compound & symmetry & functional & result \\
\hline
YSH & P6$_{3}$/mmc & HSE06 & E$_{f}$ -1.74 eV per atom \\
Si4GeSn3 & Cmm2 & PBEsol & aggregate shear-wave velocity V$_{S}$ 2.929 km/s; Debye temperature (elastic) 330.0 K \\